* CdZn4S3Te2 (R3m): PBEsol compression modulus 60 GPa